DFT results

crystal & space group & system & method & result \\
\hline
Cd4Zn2Al & I4/mmm & on the lattice of Au4Zn2Al & DFT (r2SCAN) & density of states within about 0.2 eV of the Fermi level 0.299 states/eV per atom \\
CaPdGa2Pb & I4mm & - & DFT (r2SCAN) & density of states within about 0.2 eV of the Fermi level 0.347 states/eV per atom \\
cubic LaYGaZn & F-43m & - & PBEsol+SOC & density of states within about 0.2 eV of the Fermi level 0.904 states/eV per atom; mean Fermi velocity 2.601 10⁵ m/s \\
cubic CrFeCoSn & F-43m & - & DFT (PBEsol) & density of states within about 0.2 eV of the Fermi level 0.840 states/eV per atom; mean Fermi velocity 1.396 10⁵ m/s; spin polarisation near the Fermi level 93.18 %; shear modulus (Hill average) 59.69 GPa; Young's modulus (Hill average) 163.2 GPa; elastic constant C11 236.0 GPa \\